Calculated properties

Hf(NMe2)4 adsorbed on hydroxylated rutile SnO2(110), with 4.7 terminal OH and 4.7 bridging OH per nm², molecular adsorbate, areal density 0.78 nm⁻²
functional: rev-vdW-DF2//r2SCAN+rVV10
remark: not checked against measurements; the gap nearly closes, so it's sensitive to the cell and method; depends on the slab's thickness; at best metastable, as a reacted form is lower in r2SCAN+rVV10
adsorption energy (negative if bound): -1.05 eV

vacant O site near the boundary between non-crystalline HfO2 and non-crystalline SiO2, 5.4 Å into the amorphous SiO2 from interface 1, total charge 0, reaction: Si-Si + H2 → Si-H + H-Si
functional: HISS
remark: one path at one site in one model; the products have a lower arrangement; not checked against measurements
energy of the final state relative to the neutral site alone and H2 in the gas: 1.58 eV

Al/1H-WS2 free-standing monolayer with two adjacent top-face S monovacancies (one Al atom)
functional: r2SCAN+rVV10
remark: this method missed its lab check
binding energy (at its deepest site, against the free atom, positive if bound): 2.64 eV
energy relative to the free atom (at the transition state for passing through): 0.62 eV
energy relative to bulk Al (at its deepest site): 1.10 eV
energy relative to bulk Al (at the transition state for passing through): 4.35 eV
energy relative to an adatom on the pristine sheet (at its deepest site): -1.55 eV
energy relative to an adatom on the pristine sheet (at the transition state for passing through): 1.70 eV

one Cr atom on free-standing intact monolayer h-BN under 4% biaxial tension
functional: HSE06+rVV10 on r2SCAN+rVV10 geometries
remark: the same calculation in r2SCAN+rVV10 missed its lab check
binding energy (at its deepest site, against the free atom, positive if bound): 0.22 eV
energy relative to the free atom (at the transition state for passing through): 4.72 eV

reaction Co(tmeda)Cl2* + Al(N(CH3)2)2* → Co(tmeda)Cl* + Al(N(CH3)2)2Cl* on Al/Co-terminated CoAl(110), tmeda: tetramethylethylenediamine
functional: RPBE//rev-vdW-DF2
remark: this method puts whole depositions too far uphill; may include the slab's own magnetism
reaction energy (each species adsorbed separately): -0.94 eV

Ru2B3 (P63/mmc)
functional: optB88-vdW//rev-vdW-DF2
remark: not checked against measurements
harmonic free energy of formation at 200 °C: -0.299 eV/atom
harmonic free energy of formation at 300 °C: -0.299 eV/atom
harmonic free energy of formation at 400 °C: -0.299 eV/atom

orthorhombic (Pca2_1) Hf0.5Zr0.5O2(001) ferroelectric capacitor with O-terminated RuO2(100) electrodes at zero bias, 8 cation planes thick, ordered alloy, rutile RuO2 strained to fit the film, abrupt single-domain model, polarization counted from cubic fluorite, polarized from bottom to top, with one O moved from the film's outermost layer into the electrode at the bottom interface, one per 79 Å², neutral cell
functional: r2SCAN+rVV10
remark: not checked against measurements; the film became distorted at an interface
distance from the emptied site to the nearest Ru (after relaxation): 2.15 Å
distance from the emptied site to the nearest O (after relaxation): 2.05 Å
distance from the emptied site to the nearest Hf (after relaxation): 2.16 Å
distance from the moved O to the nearest Ru (after relaxation): 1.88 Å
distance from the moved O to the nearest O (after relaxation): 2.12 Å

gas-phase dissociative ionization e⁻ + CH2tBu → CH3C(CH)(CH3)2 + H⁺ + 2 e⁻, parent molecule: neopentyl radical
functional: CCSD(T)//ωB97X-D3(BJ)
remark: not checked against measurements; a ground state's spin is unsure
thermochemical threshold energy at 0 K: 18.20 eV